DFT results

Calculations on the (60$\bar{6}$1) twin boundary in TaN of WC structure type with DFT (r2SCAN) (remark: not checked against measurements) yield an ideal brittle fracture energy of the perfect lattice on the GB planes of 6.91 J m⁻².